Computed values

With DFT (PBEsol), we obtain for CsRbH4N2 (Pm, monoclinic) (-3% biaxial strain in the (001) plane) a static relative permittivity of 16.2. Calculations on SrAg4In (F-43m, cubic) with r2SCAN-L yield a ΔH_f of -0.20 eV/atom. Calculations on 4H-Ag (P6_3/mmc, hexagonal) (-2.4% uniaxial strain along [11-20]) with TM yield a mean density of states in a window of roughly ±0.2 eV centred on E_F of 0.275 states/eV per atom, a ⟨v_F⟩ of 13.48 10⁵ m/s and a uniaxial tensile stress (negative in compression) of -2.849 GPa. With MS2, we obtain for Rb2LiAlF6 (P-3m1) (remark: doubtful) a harmonic mean of the directional hole effective masses of 7.418 mₑ. Calculations on Nb5Cr (P4/mmm) with PET-OMat-S (machine-learned potential) yield an elastic stiffness c11 of 251.0 GPa, an elastic stiffness c12 of 148.3 GPa, an elastic stiffness c13 of 142.6 GPa, an elastic stiffness c33 of 248.9 GPa and an elastic stiffness c44 of -6.85 GPa. With optB88-vdW, we obtain for BaPbBO3Br (P3) an atomic volume of 22.3 Å³/atom. Calculations on Rh2Ni2Mg3In (Fmmm, orthorhombic) with DFT (r2SCAN) yield a crystallographic density D_x of 7.260 g cm⁻³, a mean NN distance of 2.655 angstrom, a lattice constant a of 6.257 angstrom, a b-axis length of 8.579 angstrom, a c lattice constant of 8.709 angstrom and a mean interatomic distance between magnesium and its 8 nearest neighbouring atoms of 2.668 angstrom. Calculations on Ti4PdInC2 (P-6m2, hexagonal) with SCAN yield a mean density of states in a window of roughly ±0.2 eV centred on E_F of 0.663 states/eV per atom. With PET-OMAD-S (machine-learned potential), we obtain for Be4SeTe3 (P-4m2) (at 6 GPa) a softest optical mode frequency at q = 0 (negative if unstable) of 75.38 cm⁻¹, an isotropic average of the lattice thermal conductivity tensor at 300 K of 61.56 W/mK, a lattice thermal conductivity perpendicular to the c axis at 300 K of 66.49 W/mK, a lattice thermal conductivity κ_L along c at 300 K of 51.69 W/mK and a lattice thermal conductivity (κ_xx + κ_yy + κ_zz)/3 at 300 K with one isotope per element of 84.28 W/mK. With BEEF-vdW, we obtain for AgO (P4_2/mmc, tetragonal) a (ρλ)_ab of 23.09 10⁻¹⁶ Ω m² and an out-of-plane (c-axis) ρλ product of 13.39 10⁻¹⁶ Ω m². Calculations on MgCdZn2S4 (I-42m, tetragonal) (+1.5% uniaxial strain along [110], other dimensions held) with DFT (r2SCAN) yield a strain energy of 1.664 meV per atom and a uniaxial tensile stress (negative in compression) of 1.619 GPa. With BEEF-vdW, we obtain for Rb3Ag2AuCl6 (C2/m, monoclinic) a CBM effective mass of 0.66 mₑ. Calculations on ordered Zn0.5Cd0.5I2 (P222_1, orthorhombic) (on the lattice of ZnCdAt4) with hybrid DFT (HSE06) yield a calculated E_g of 3.71 eV. With hybrid DFT (HSE06), we obtain for ordered Nb0.5Ta0.5 (Cmmm, orthorhombic) a calculated E_g of 0.00 eV. Calculations on Sc4Nb4Sn3Ge (I4mm, tetragonal) with hybrid DFT (HSE06) yield a mean density of states in a window of roughly ±0.4 eV centred on E_F of 0.657 states/eV per atom. Calculations on Nb2FeMn (Fm-3m, cubic) with DFT (PBEsol) yield a net magnetization of 0.22 μB/atom.